First-principles data

Compound & Space group & Method & Remark & Result \\
\hline
MnNi6Cd & P4/mmm & SevenNet-l3i5 (machine-learned potential) & - & bulk modulus 151 GPa \\
MoMnFeAl & F-43m, cubic & PET-OMat-S (machine-learned potential) & without LO-TO splitting & highest zone-center phonon frequency 349 cm-1 \\